DFT results

- Mo2Co2NiSi4 (space group P3m1, no. 156), +3% isotropic strain within the (0001) plane: GGA-PBEsol (remark: doubtful: the k-mesh, or the interpolation on it, may be too coarse) density of states N(E) averaged over approximately EF ± 0.2 eV 0.646 states/eV per atom
- Sn5Ge3O8 (space group Cm): HSE06@PBE computed direct band gap 2.223 eV